DFT results

PET-OMat-S (machine-learned potential) run on Ta₄WN₅ in No. 187 finished: volume per atom = 10.9 Å3/atom
r2SCAN run on TiCuAl₂ in No. 160 finished: theoretical bandgap energy = 0.00 eV
PBE+U run on IrSbFe2O6 in Cmc21 finished: unit cell dimension a = 8.825 Å, length of lattice vector b = 13.59 Å, c = 5.504 Å
PBE run on CaMnTe₂ in No. 12 finished: formation energy per atom = -0.82 eV/atom
HSE06@PBE run on BiSbS₃, 2D sheet, +1.5% uniaxial strain in its plane, at right angles to a shortest lattice vector finished: theoretical E_g^dir = 1.673 eV
PBE run on In₂GaAs₂Sb in No. 44 finished: longest center-to-vertex distance in the As coordination polyhedron = 2.687 Å
MACE-MPA-0+D3(BJ) (machine-learned potential) run on ScGa₂N₃ in No. 44 finished: K_0 = 158 GPa
LDA run on rocksalt titanium mononitride finished: C44 = 180.0 GPa, Poisson's ratio (Hill) = 0.228, longitudinal wave velocity of the polycrystalline aggregate = 10.46 km s⁻¹, polycrystalline shear wave velocity = 6.206 km s⁻¹, Θ_D (elastic) = 978.3 K [measured: C44 = 163 GPa (cubic), Poisson's ratio = 0.19 (cubic), longitudinal speed of sound = 9.4 km/s (Brillouin scattering), transverse speed of sound = 5.72 km/s (Brillouin scattering), Debye temperature = 650 K]
SCAN run on Na2CuF4 in P21/c (remark: doubtful) finished: electron band mass = 5.82 mₑ
LDA run on CdHgS₂ in No. 156, +0.75% biaxial strain in the (0001) plane (remark: without LO-TO splitting) finished: highest phonon wavenumber at q = 0 (without LO–TO splitting) = 306 cm-1
PBEsol run on Ru₂B₃ in No. 194, +0.5% biaxial strain in the (0001) plane finished: strain perpendicular to the (0001) plane = -0.205 %
PBE run on Fe₈Cu₂Zn₃B₄ in No. 65 finished: formation energy per atom = -0.04 eV/atom
PBE run on delta′-NbN in P63/mmc, started as P63/mmc finished: electronic DOS g(E_F) = 0.198 states/eV per atom, mean Fermi velocity ⟨v_F⟩ = 4.546 10⁵ m/s
PBE run on MgCdC₁₂ in No. 191, at 10 GPa (remark: doubtful) finished: N(E) within ~0.4 eV of E_F = 0.157 states/eV per atom
r2SCAN+D3(BJ) run on Bi₂S₂Te in No. 109 finished: reciprocal of the direction-averaged inverse hole effective mass = 0.929 mₑ
PBEsol run on CdZn₅SeTe₅ in No. 156, +2.4% biaxial strain in the (11-20) plane, other dimensions held finished: energy difference ΔE with respect to the unstrained lattice = 11.16 meV per atom, ⟨σ_∥⟩ (tension positive) = 2.534 GPa